We ran RPA@r²SCAN on intermetallic BaCuAg [Amm2] and found that its energy of mixing from BaAg2 and BaCu2 in the P6/mmm structure is 9.134 meV/atom.